At the GGA-PBEsol level, In2AlGaAs4 in Pm (remark: doubtful: the gap is so narrow that the bands may be inverted) shows a hole mass (harmonic mean over directions) of 0.055 m_e.